Calculated properties

r²SCAN+D3(BJ) predicts that Au2ZnAl2 (Pmmn) has a DOS near E_F (about ±0.2 eV) of 0.221 states/eV per atom. HSE12s predicts that the (10-11) surface of V2Pd2C (R-3m) (4.9 Å film) has a DOS near E_F (about ±0.2 eV) of 0.578 states/eV per atom. PBEsol predicts that a (1 0 0) slab of Mo3CrC4 (Imm2) (4.3 Å slab) has a DOS near E_F (about ±0.2 eV) of 0.732 states/eV per atom. r²SCAN+rVV10 predicts that the (100) surface of Zr4CoPt (I422) (6.5 Å film) has a DOS near E_F (about ±0.2 eV) of 1.153 states/eV per atom. HSE06 predicts that a (1 1 0) slab of NbRu5Si4 (P4/mmm) (4.1 Å slab) has a DOS near E_F (about ±0.2 eV) of 0.507 states/eV per atom. r²SCAN gives NiAu2In (I4/mmm) a DOS near E_F (about ±0.2 eV) of 0.464 states/eV per atom and a mean Fermi speed of 8.208 10⁵ m/s. r²SCAN predicts that a (1 1 0) slab of Ca4Mg (I4/m) (20.3 Å slab) has a DOS near E_F (about ±0.2 eV) of 1.194 states/eV per atom. HSE06 gives the (11-20) surface of AuInSb (P3m1) (10.1 Å film) a DOS near E_F (about ±0.2 eV) of 0.428 states/eV per atom. HSE03 gives a (1 0 0) slab of TaGa2Al (I4/mmm) (7.6 Å slab) a DOS near E_F (about ±0.2 eV) of 0.402 states/eV per atom. r²SCAN predicts that a (1 1 0) slab of Mg4AgIn5 (P4/mmm) (4.5 Å slab) (remark: doubtful) has a DOS near E_F (about ±0.2 eV) of 0.439 states/eV per atom. r²SCAN+rVV10 gives a (1 1 0) slab of CsCl-type iron monosilicide (5.8 Å slab) a DOS near E_F (about ±0.2 eV) of 0.646 states/eV per atom. r²SCAN gives a (1 1 0) slab of Sc5Al3 (P4/mmm) (8.8 Å slab) a DOS near E_F (about ±0.2 eV) of 1.112 states/eV per atom.